Computed values

| Crystal | Space group | Functional | Result | experimental value |
|---|---|---|---|---|
| cubic BP | - | r²SCAN+rVV10 | mass per unit volume 2.98 g/cm³; energy relative to competing phases -305 meV atom⁻¹; crystal binding energy relative to isolated atoms 5.42 eV per atom | density 2.97 g/cm³ (cubic), cohesive energy 229 kcal/mol (four-coordinate structure) |
| magnesium nickel technetium oxide (MgNiTc2O6) | R32, no. 155 | r²SCAN+U | mass per unit volume 5.91 g/cm³; energy relative to competing phases 23 meV atom⁻¹ | - |
| Fe3RhO6 | R3 | r2SCAN | mass per unit volume 5.98 g/cm³; energy relative to competing phases 24 meV atom⁻¹; crystal binding energy relative to isolated atoms 5.11 eV per atom | - |
| TiSi2O6 | I4/mmm, no. 139 | r2SCAN | mass per unit volume 1.63 g/cm³; energy relative to competing phases 68 meV atom⁻¹; crystal binding energy relative to isolated atoms 6.51 eV per atom | - |